DFT results

According to r2SCAN+U, La4Cu2ZnMoO12 (C2/m) has a total magnetic moment per atom of 0.00 μB/atom.

According to r2SCAN, NiIrAu (P4/nmm) has a total magnetic moment per atom of 0.00 μB/atom.

According to r2SCAN+rVV10, Fe3Te2 (Ibam) has a total magnetic moment per atom of 0.00 μB/atom.

At the r2SCAN level, Li5PtO5 (C2/m) shows a total magnetic moment per atom of 0.09 μB/atom.

At the r2SCAN+U level, TlCe(CO3)2 (C2/c) shows a total magnetic moment per atom of 0.10 μB/atom.

At the r2SCAN+U+rVV10 level, AgCoCl3 (C2/c) shows a total magnetic moment per atom of 0.00 μB/atom.

According to r2SCAN, Ti2PdAl (Cmmm) has a total magnetic moment per atom of 0.00 μB/atom.

At the r2SCAN level, Sr7Ca (Fm-3m) shows a total magnetic moment per atom of 0.20 μB/atom.

At the r2SCAN+U level, NiTiWO6 (P-31c) shows a total magnetic moment per atom of 0.00 μB/atom.

At the r2SCAN level, NiPd5 (P4/mmm) shows a total magnetic moment per atom of 0.45 μB/atom.

At the r2SCAN+rVV10 level, NpBr3F (Ima2) shows a total magnetic moment per atom of 0.60 μB/atom.

According to r2SCAN+U, Tl2AcNp3O12 (C2/m) has a total magnetic moment per atom of 0.00 μB/atom.